harmonic transition-state theory on rev-vdW-DF2 run on CHCHCHCHC* dissociation to CHCCHCHC* + H* at the (111) surface of nickel (remark: this method missed its lab check on barriers) finished: log10 of the forward rate constant in s⁻¹ at 200 °C = 6.7, log10 of the forward rate constant in s⁻¹ at 300 °C = 7.9, log10 of the forward rate constant in s⁻¹ at 400 °C = 8.8, log10 of the reverse rate constant in s⁻¹ at 300 °C, per site at unit coverages = 4.3